DFT results

crystal, case, theory, remark, quadrupole coupling C_Q of ¹⁷O [MHz]
"InGaZnO4 (amorphous, low density, 5.24 g/cm³)", "O atom (bonded to 3 In; to 4 In without the defect; 3.53 Å from the defect) at interstitial H (charge -1; as a hydroxyl; nearest metals Zn at 2.4 Å, Zn at 2.4 Å, Ga at 2.6 Å, In at 2.9 Å and In at 3.5 Å)", LAK on r2SCAN geometries, "such values missed their lab check; a learned potential made the glass; it may ionize in a larger cell; metals trap two of the electrons, and in HSE06 such forms are almost never as stable as charge +1", 1.82